Calculated properties

We ran the study of adsorption in HSE06+D4 (starting from r2SCAN+rVV10's structures) on the (100) surface of RaPo (space group Fm-3m) and found that its HSE06+D4 adsorption energy of sulfur is 0.23 eV.

When GaSr3N3 (0001) (space group P63/m) is calculated with the study of adsorption in HSE06+D4 (starting from r2SCAN+rVV10's structures), the HSE06+D4 adsorption energy of sulfur is -1.20 eV.